Relaxed structures from a DFT study of N on P's site at the In core of the 30° Shockley partial in InP (F-43m)

They can include metastable forms and reference structures, such as a clean host or a free molecule. Learned potentials proposed many of the starting structures, and made any amorphous part.

The defect in the dipole's cell (In288NP287, charge +3, net moment 1 μB), relaxed in r2SCAN:
576
Lattice="22.3452 -20.4671 0.9988 21.172 20.4671 -0.9253 0 0 16.707" pbc="T T T"
P 13.006 9.785 -0.399
P 27.517 9.782 -0.253
In 15.432 10.629 -0.278
In 29.913 10.638 -0.343
P 15.462 13.201 -0.261
P 17.897 6.39 -0.222
P 25.149 6.376 -0.183
In 20.314 7.227 -0.186
In 27.544 7.235 -0.239
P 20.286 9.783 -0.208
In 22.699 10.628 -0.202
P 22.7 13.184 -0.17
In 17.89 14.041 -0.183
In 25.107 14.034 -0.203
P 22.822 2.968 -0.093
In 17.973 3.838 -0.146
In 25.218 3.826 -0.115
P 17.953 16.607 -0.096
P 25.128 16.588 -0.123
In 20.385 17.468 -0.071
In 15.863 0.443 0.042
P 13.525 -0.479 0.142
P 20.553 -0.429 0.055
In 22.955 0.417 0.051
P 18.303 -3.827 0.21
In 20.709 -2.981 0.18
In 13.552 -3.032 0.293
In 28.007 -2.996 0.264
P 30.524 -7.234 0.403
P 32.953 -3.749 0.386
In 11.179 -6.562 0.479
In 32.939 -6.352 0.499
P 11.229 -4.049 0.491
P 8.744 -7.291 0.616
In 6.348 -3.013 0.733
In 35.372 -2.946 0.804
P 6.386 -0.45 0.868
In 4.053 0.464 0.985
P 42.915 -0.436 1.084
In 40.525 0.436 1.141
P 35.617 -0.339 1.155
P 4.398 2.998 1.238
In 6.855 3.826 1.303
P 6.918 6.384 1.422
In 35.691 3.877 1.49
P 35.927 6.413 1.536
P 9.973 -0.639 1.629
In 33.554 1.021 1.615
In 9.357 7.194 1.621
P 11.893 2.919 1.72
N 33.563 3.163 1.657
In 31.155 7.298 1.712
P 31.141 9.831 1.733
In 11.793 10.655 1.671
In 14.304 3.823 1.85
P 14.245 6.381 1.769
P 28.771 6.401 1.84
P 16.652 9.791 1.821
In 26.31 10.632 1.842
In 28.798 3.853 1.908
P 21.528 6.378 1.912
In 16.668 7.228 1.855
In 23.934 7.227 1.904
P 23.906 9.78 1.885
In 19.074 10.631 1.878
P 19.091 13.192 1.907
P 26.307 13.183 1.872
In 21.508 14.042 1.927
P 19.192 2.978 1.964
P 26.429 2.967 1.981
In 21.602 3.825 1.985
P 21.561 16.602 2.012
In 23.976 17.466 1.99
P 24.199 -0.444 2.14
P 31.487 -0.323 2.142
In 12.243 0.408 2.144
In 19.357 0.429 2.148
In 26.589 0.419 2.124
In 21.926 -16.613 2.235
P 16.957 -0.424 2.192
P 19.502 -17.478 2.275
P 22 -14.057 2.326
In 24.423 -13.206 2.337
In 21.995 -6.396 2.344
P 21.936 -3.839 2.272
In 17.108 -2.976 2.302
In 24.347 -2.997 2.288
In 17.182 -13.212 2.379
P 17.189 -10.657 2.416
P 24.45 -10.645 2.372
In 19.602 -9.8 2.37
In 26.873 -9.799 2.422
P 19.583 -7.244 2.357
P 26.877 -7.229 2.395
In 14.758 -6.396 2.444
P 14.714 -3.843 2.408
P 29.288 -3.79 2.382
In 31.718 -2.926 2.441
In 29.3 -6.377 2.473
In 9.963 -3.103 2.474
P 31.725 -10.693 2.568
In 12.38 -9.803 2.56
P 12.361 -7.261 2.605
P 34.159 -7.226 2.609
In 7.537 -6.442 2.714
In 36.589 -6.396 2.807
P 7.561 -3.892 2.772
In 7.818 0.425 2.799
P 36.631 -3.81 2.878
In 39.088 -3.006 2.99
P 2.953 -0.44 3.089
In 0.567 0.436 3.139
P 39.275 -0.441 3.204
In 36.925 0.485 3.268
P 8.131 2.924 3.376
P 37.002 3.027 3.505
In 32.483 3.871 3.517
In 34.783 7.294 3.642
In 10.592 3.718 3.747
P 10.583 6.304 3.732
P 32.398 6.404 3.74
In 13 7.204 3.84
P 13.005 9.782 3.778
In 29.93 10.654 3.834
In 27.551 7.248 3.926
P 27.528 9.796 3.922
In 15.427 10.637 3.896
P 15.448 13.212 3.908
P 15.531 2.971 3.976
P 30.098 3.022 3.95
In 17.957 3.819 4.036
P 17.89 6.377 3.956
P 25.156 6.381 3.991
In 20.308 7.223 3.994
P 20.287 9.782 3.968
In 22.7 10.633 3.976
P 22.715 13.193 4.006
In 17.88 14.039 3.994
In 25.125 14.051 3.974
P 22.826 2.97 4.082
In 25.219 3.831 4.063
P 17.934 16.603 4.079
P 25.187 16.612 4.052
In 20.362 17.462 4.106
P 20.598 -0.435 4.223
P 27.799 -0.448 4.237
In 15.665 0.426 4.242
In 22.989 0.421 4.216
In 30.14 0.493 4.181
P 23.112 -17.476 4.319
In 18.278 -16.599 4.345
In 25.542 -16.616 4.331
P 25.62 -14.06 4.429
In 20.796 -13.2 4.416
P 23.214 -7.239 4.439
In 18.383 -6.39 4.448
P 18.325 -3.838 4.383
P 25.584 -3.841 4.393
In 20.726 -2.987 4.355
In 28 -3.003 4.443
P 13.225 -0.435 4.369
P 18.375 -14.052 4.458
In 28.049 -13.219 4.5
P 28.085 -10.654 4.521
P 20.81 -10.644 4.456
In 16.009 -9.791 4.516
In 23.229 -9.798 4.455
P 15.98 -7.245 4.513
In 25.633 -6.403 4.47
In 13.478 -2.984 4.474
P 13.605 -10.646 4.613
In 30.512 -9.817 4.635
P 30.525 -7.235 4.581
P 32.976 -3.76 4.583
In 11.116 -6.354 4.667
In 32.944 -6.363 4.675
P 11.06 -3.766 4.685
P 8.739 -7.264 4.795
In 6.434 -3.005 4.902
In 35.426 -3.018 4.994
P 6.725 -0.444 4.992
In 4.28 0.423 5.125
P 35.706 -0.453 5.346
P 42.845 -0.441 5.264
In 40.464 0.441 5.322
P 4.434 2.977 5.402
In 6.877 3.808 5.46
P 6.927 6.372 5.583
In 35.969 3.931 5.672
P 35.973 6.463 5.725
In 33.546 0.66 5.848
P 33.547 3.144 5.775
In 9.36 7.192 5.789
In 11.792 10.652 5.848
P 11.842 2.885 5.928
In 31.171 7.234 5.858
P 31.151 9.784 5.888
In 14.277 3.792 6.039
In 28.842 3.86 6.047
P 14.231 6.358 5.951
P 28.772 6.399 6.006
In 16.657 7.216 6.03
P 16.647 9.782 5.992
In 26.309 10.624 6.019
P 19.198 2.977 6.138
P 26.459 2.971 6.142
P 21.531 6.377 6.087
In 23.938 7.224 6.078
P 23.904 9.777 6.061
In 19.07 10.625 6.053
P 19.091 13.187 6.077
P 26.3 13.174 6.055
In 21.509 14.041 6.098
In 23.981 17.475 6.147
In 21.606 3.824 6.16
P 21.566 16.602 6.175
P 16.976 -0.435 6.288
P 24.186 -0.442 6.325
P 31.375 -0.446 6.304
In 19.369 0.427 6.281
In 26.572 0.423 6.31
P 19.462 -17.472 6.427
In 21.896 -16.613 6.402
P 21.987 -14.059 6.499
In 24.408 -13.205 6.513
P 24.439 -10.648 6.546
P 19.587 -7.231 6.541
In 21.999 -6.391 6.524
P 14.713 -3.856 6.532
P 21.937 -3.835 6.456
In 17.105 -2.986 6.457
In 24.347 -2.995 6.466
In 17.213 -13.17 6.565
P 17.205 -10.625 6.604
In 19.617 -9.784 6.552
In 26.862 -9.812 6.601
P 26.858 -7.248 6.572
In 14.761 -6.408 6.6
P 29.247 -3.84 6.561
In 31.671 -3.008 6.629
In 12.106 0.401 6.565
P 31.724 -10.695 6.741
In 12.377 -9.817 6.694
P 12.362 -7.275 6.692
In 29.28 -6.413 6.653
P 34.159 -7.232 6.79
In 7.531 -6.457 6.904
In 9.928 -3.102 6.914
In 36.591 -6.415 7.001
P 7.529 -3.911 6.993
P 36.641 -3.84 7.094
In 39.089 -3.012 7.178
P 2.982 -0.429 7.177
In 7.676 0.44 7.226
In 0.588 0.436 7.253
P 39.268 -0.448 7.406
In 36.909 0.475 7.502
P 8.083 2.959 7.578
P 9.931 -0.63 7.739
P 37.088 3.014 7.74
In 34.779 7.312 7.831
In 10.557 3.736 7.944
P 10.572 6.316 7.91
In 32.341 3.932 7.95
P 32.375 6.461 7.96
In 12.994 7.204 8.017
P 13.004 9.781 7.954
In 29.926 10.613 7.993
P 17.898 6.391 8.132
In 27.553 7.227 8.108
P 20.285 9.783 8.146
P 27.523 9.774 8.096
In 15.432 10.623 8.074
P 15.463 13.193 8.089
P 15.563 2.976 8.15
P 30.005 2.998 8.162
In 17.976 3.838 8.21
In 25.234 3.821 8.232
P 25.155 6.371 8.166
In 20.316 7.227 8.17
In 22.699 10.627 8.154
P 22.698 13.183 8.184
In 17.891 14.034 8.169
In 25.106 14.032 8.152
P 25.126 16.587 8.23
P 22.833 2.968 8.257
P 17.959 16.598 8.252
In 20.388 17.466 8.28
P 27.784 -0.456 8.409
P 20.553 -0.429 8.404
In 15.864 0.442 8.395
In 22.955 0.416 8.396
In 30.139 0.466 8.367
P 23.112 -17.476 8.475
In 25.546 -16.621 8.485
In 20.709 -2.981 8.531
P 13.525 -0.48 8.496
In 18.335 -16.602 8.556
P 18.39 -14.051 8.639
P 25.621 -14.064 8.593
In 20.805 -13.198 8.6
P 20.817 -10.644 8.635
In 23.233 -9.8 8.636
P 23.214 -7.243 8.617
In 18.37 -6.381 8.627
In 25.63 -6.408 8.649
P 18.302 -3.827 8.561
P 25.574 -3.848 8.571
In 13.552 -3.034 8.646
In 27.987 -3.009 8.623
In 28.054 -13.235 8.667
P 28.084 -10.668 8.695
In 15.994 -9.777 8.697
P 15.961 -7.228 8.696
P 13.581 -10.613 8.792
In 30.511 -9.828 8.813
P 30.522 -7.248 8.759
In 11.18 -6.566 8.832
P 11.229 -4.053 8.844
P 32.97 -3.773 8.764
In 32.941 -6.369 8.857
P 8.748 -7.311 8.962
In 6.347 -3.015 9.088
In 35.413 -2.975 9.18
P 6.385 -0.451 9.221
In 4.051 0.463 9.335
P 42.929 -0.439 9.427
In 40.541 0.431 9.48
P 35.622 -0.413 9.551
P 4.39 2.998 9.589
In 6.849 3.824 9.655
P 6.914 6.381 9.775
In 35.95 3.929 9.857
P 35.979 6.462 9.899
P 9.971 -0.64 9.983
In 9.354 7.189 9.975
In 11.791 10.647 10.026
P 11.892 2.918 10.073
P 33.535 3.161 10.073
P 14.244 6.38 10.123
In 31.15 7.286 10.065
P 31.143 9.823 10.082
In 14.304 3.821 10.204
P 28.771 6.392 10.195
In 16.668 7.227 10.209
P 16.651 9.789 10.176
P 23.912 9.776 10.238
In 19.073 10.629 10.232
In 26.318 10.624 10.196
P 26.309 13.177 10.225
P 19.203 2.979 10.319
P 26.437 2.965 10.336
In 21.618 3.822 10.341
In 28.814 3.846 10.274
P 21.535 6.376 10.266
In 23.945 7.221 10.258
P 19.09 13.19 10.262
In 21.507 14.041 10.281
In 23.975 17.466 10.344
P 21.56 16.601 10.366
P 31.309 -0.461 10.477
P 16.961 -0.422 10.545
P 24.178 -0.447 10.493
In 12.243 0.406 10.498
In 19.362 0.43 10.501
In 26.564 0.415 10.48
In 33.537 0.684 10.507
P 19.516 -17.481 10.625
In 21.934 -16.617 10.585
P 21.93 -3.837 10.626
In 24.339 -2.999 10.641
P 22 -14.062 10.678
In 17.217 -13.171 10.739
In 24.421 -13.214 10.69
P 24.442 -10.655 10.725
In 19.617 -9.784 10.725
P 26.854 -7.255 10.749
P 19.586 -7.232 10.711
In 21.997 -6.392 10.697
P 29.234 -3.851 10.737
In 17.109 -2.975 10.656
P 17.206 -10.626 10.772
In 26.863 -9.819 10.775
In 14.758 -6.395 10.798
In 29.274 -6.419 10.828
P 14.715 -3.842 10.761
In 9.962 -3.105 10.826
In 31.653 -3.003 10.796
P 31.722 -10.699 10.923
In 12.381 -9.806 10.914
P 12.362 -7.262 10.958
P 34.161 -7.238 10.968
In 7.543 -6.456 11.062
P 7.562 -3.902 11.123
In 36.596 -6.423 11.169
P 36.658 -3.852 11.246
In 7.816 0.424 11.153
In 39.107 -3.02 11.346
P 2.957 -0.441 11.441
In 0.571 0.436 11.489
P 39.35 -0.463 11.554
In 36.993 0.421 11.612
P 8.128 2.924 11.728
P 37.104 2.981 11.9
In 34.787 7.292 12.007
In 10.589 3.717 12.1
P 10.581 6.303 12.086
P 13.004 9.78 12.135
In 32.353 3.995 12.215
P 32.364 6.508 12.158
In 12.999 7.202 12.194
In 29.937 10.642 12.192
P 15.534 2.971 12.329
P 17.892 6.377 12.309
P 25.165 6.377 12.349
In 20.31 7.222 12.346
In 27.562 7.239 12.291
P 20.288 9.781 12.322
P 27.534 9.789 12.278
In 15.428 10.63 12.256
In 22.702 10.632 12.327
P 15.452 13.202 12.275
In 25.126 14.049 12.326
P 22.845 2.972 12.443
P 30.031 2.978 12.358
In 17.96 3.818 12.388
In 25.245 3.825 12.432
P 22.715 13.192 12.359
In 17.882 14.033 12.352
P 17.94 16.596 12.442
P 25.187 16.611 12.405
In 20.366 17.46 12.463
P 27.744 -0.463 12.598
P 20.6 -0.433 12.58
In 15.668 0.426 12.595
In 22.992 0.422 12.579
In 30.101 0.421 12.562
P 23.108 -17.475 12.679
In 18.336 -16.607 12.728
In 25.539 -16.619 12.688
P 25.564 -3.852 12.747
P 18.326 -3.834 12.738
In 20.727 -2.985 12.711
P 13.227 -0.434 12.723
P 18.393 -14.053 12.813
P 25.62 -14.062 12.784
In 20.806 -13.199 12.773
P 20.814 -10.643 12.811
In 23.23 -9.801 12.81
P 23.208 -7.243 12.793
In 18.385 -6.386 12.803
In 25.625 -6.411 12.825
In 13.479 -2.984 12.828
In 27.975 -3.013 12.797
In 28.048 -13.222 12.855
P 28.084 -10.657 12.875
In 16.01 -9.783 12.872
P 15.981 -7.238 12.869
P 30.525 -7.241 12.934
P 32.98 -3.762 12.926
P 13.608 -10.643 12.968
In 30.512 -9.821 12.991
In 11.116 -6.354 13.019
In 32.944 -6.359 13.029
P 11.06 -3.766 13.038
P 8.742 -7.273 13.148
In 6.435 -3.008 13.252
In 35.44 -3.012 13.333
P 6.724 -0.447 13.345
In 4.278 0.422 13.481
P 42.87 -0.445 13.623
P 35.79 -0.469 13.704
In 40.496 0.44 13.68
In 33.56 0.678 13.696
P 4.434 2.977 13.758
In 6.877 3.809 13.814
P 6.927 6.373 13.939
In 35.969 3.923 14.002
P 35.982 6.459 14.08
In 9.36 7.194 14.144
In 11.792 10.657 14.203
P 11.842 2.885 14.28
P 33.574 3.128 14.299
P 14.232 6.357 14.304
In 31.158 7.268 14.278
P 31.146 9.811 14.276
In 14.277 3.791 14.391
P 21.532 6.377 14.44
P 28.773 6.394 14.381
In 16.658 7.215 14.384
In 23.939 7.224 14.431
P 16.649 9.78 14.35
P 23.905 9.777 14.414
In 19.072 10.624 14.407
In 26.31 10.624 14.37
P 19.093 13.187 14.436
P 26.301 13.175 14.407
P 19.199 2.977 14.491
P 26.473 2.973 14.533
In 21.608 3.824 14.512
In 28.864 3.85 14.458
In 21.51 14.041 14.452
P 21.568 16.602 14.534
In 23.982 17.475 14.502
P 16.977 -0.433 14.643
P 31.453 -0.4 14.629
In 19.371 0.428 14.638
P 24.187 -0.44 14.693
In 26.574 0.423 14.683
P 19.479 -17.474 14.825
In 21.906 -16.613 14.776
P 21.937 -3.834 14.814
In 17.107 -2.984 14.813
In 24.347 -2.994 14.825
P 21.993 -14.058 14.859
In 17.217 -13.17 14.911
In 24.413 -13.203 14.869
P 24.442 -10.646 14.903
In 19.62 -9.783 14.905
P 19.588 -7.23 14.896
P 26.862 -7.244 14.925
In 22 -6.39 14.88
P 14.714 -3.853 14.887
P 29.252 -3.831 14.904
In 31.664 -2.953 14.943
In 12.106 0.401 14.918
P 17.208 -10.624 14.956
In 12.377 -9.81 15.045
In 26.865 -9.808 14.955
P 12.363 -7.269 15.046
In 14.763 -6.404 14.955
In 29.283 -6.403 15
P 31.725 -10.693 15.098
P 34.159 -7.225 15.145
In 7.532 -6.457 15.254
P 7.53 -3.911 15.345
In 9.928 -3.102 15.267
In 36.59 -6.405 15.359
P 36.636 -3.826 15.451
In 39.088 -3.005 15.532
P 2.984 -0.429 15.536
In 0.59 0.436 15.619
In 7.676 0.44 15.578
P 39.293 -0.443 15.76
In 36.944 0.5 15.815
P 8.086 2.96 15.931
P 9.931 -0.629 16.092
P 37.024 3.029 16.126
In 34.776 7.327 16.175
In 10.559 3.737 16.297
P 10.573 6.318 16.264
P 32.396 6.431 16.355
In 12.996 7.207 16.37
P 15.561 2.976 16.502
In 32.483 3.896 16.53
P 30.096 3.016 16.574
In 30.2 0.477 16.7
P 23.122 -17.476 16.844
In 25.553 -16.618 16.846
P 27.838 -0.441 16.769
In 18.29 -16.601 16.932
P 25.625 -14.061 16.95
P 25.591 -3.837 16.926
P 18.384 -14.052 16.991
In 20.801 -13.199 16.955
In 28.057 -13.23 17.023
P 28.087 -10.661 17.05
P 20.817 -10.644 16.989
In 15.997 -9.778 17.049
In 23.233 -9.797 16.991
P 23.221 -7.238 16.971
In 18.371 -6.382 16.982
In 25.638 -6.398 17.003
P 13.581 -10.603 17.143
P 15.962 -7.228 17.05
In 30.513 -9.817 17.168
